DFT results

Formula & Space group & Case & Functional & Energy of formation [eV] \\
\hline
Y4GaTeSe2 & P2/m & neutral Y vacancy (next to 1 Ga, 3 Se and 2 Te), 32-atom cell, from the pure elements & r2SCAN & 1.9 \\